LiPd4Sr (Cmmm, orthorhombic) by LDA → calculated density 8.41 g/cm^3, DOS at the Fermi level 0.48 per eV per atom
4H-SiC, doped with 10^17.8 cm⁻³ Al, grown at 1400 °C with anion share 1 by HSE06 defect energies in mass action (remark: an upper limit) → log10 of the compensating charge concentration in cm⁻³ 12
IrPS (P213, cubic), (201)-oriented surface by r²SCAN → surface energy σ 2.0 J m⁻²
GaSb grown at 700 °C (anion share 0.6) with Be at a doping level of 10^20.18 cm⁻³ by VASP (PBEsol) (remark: in holes, at the solubility limit) → common logarithm of the doping limit per cubic centimetre 20.43
AsB2NaO6 (R-3, rhombohedral) by r²SCAN → calculated band-gap energy 4.6 eV
NbVO5 (P21/c) by HSE → calculated band-gap energy 3.5 eV
AgBa2Pt (Pmmn, orthorhombic) by r²SCAN → calculated band-gap energy 0.0 eV
OsTh (Pm-3m, cubic), (211)-oriented surface by GGA-PBE → vacuum work function 3.0 eV